Calculated properties

Ca2Os2Ge2C (C2/m) was studied in HISS, where its computed bandgap energy equals 0.00 eV.

BaCu2S2 (I4_1/amd) (-3% biaxial strain in the (001) plane, other dimensions held) was studied in DFT (r2SCAN), where its strain energy equals 13.12 meV atom⁻¹ and its average of the two in-plane principal stresses (tension taken as positive) equals -3.023 GPa.

cobalt diboride (CoB2) (P6_3/mmc) (on the lattice of RuB2) was studied in HSEsol, where its computed bandgap energy equals 0.00 eV.

Within PET-OMat-S (machine-learned potential), V4SiC2S (P-6m2) is found to have an atomic volume of 11.3 Å3/atom.

Within DFT (r2SCAN), B7N2P4As (R3m) is found to have a harmonic mean of the directional hole effective masses of 0.319 m0.

TaMoZn4 (F-43m) was studied in DFT-PBEsol, where its minimum optical phonon frequency ω_min at the Γ point (imaginary modes negative) equals 104.5 cm⁻¹, its dimensionless electron–phonon coupling λel-ph equals 0.318 and its mean free path le of conduction electrons at room temperature equals 5.332 nm.

Within DFT-PBEsol, Ti3ZnO (P6_3/mmc) is found to have a heat of formation of -1.19 eV/atom.

Cu2TlBSe4 (I-4) was studied in SevenNet-l3i5+D3(BJ) (machine-learned potential), where its atomic volume equals 20.9 Å3/atom.

ZrSn3S7Se (P3m1) was studied in r²SCAN+rVV10, where its heat of formation equals -0.89 eV/atom.

Within DFT-PBEsol, Sc2In2GaN5 (C2/m) is found to have a Debye temperature from elastic wave velocities of 614.8 K.

Within DFT-PBEsol, YNbO4 (P2/c) is found to have an εs of 17.3.

Ta2Pt (I4/mmm) was studied in DFT (r2SCAN), where its minimum optical phonon frequency ω_min at the Γ point (imaginary modes negative) equals 101.8 cm⁻¹.

Mg2In2I3BrCl2 (Fmmm) was studied in MS2, where its harmonic mean of the directional hole effective masses equals 0.489 m0.

H3SBr (R3m) (+3% uniaxial strain along [1-100]) was studied in DD-r²SCANH, where its computed min. direct gap equals 6.844 eV.

CuPN2 (I-42d) (+1.5% uniaxial strain along [110]) was studied in DFT (r2SCAN) (remark: without LO-TO splitting), where its maximum zone-center phonon frequency (no LO-TO splitting) equals 1025 cm⁻¹.

ScHfSb (P4/nmm) was studied in r²SCAN+rVV10, where its DOS within ~0.2 eV of EF equals 0.762 states/eV per atom.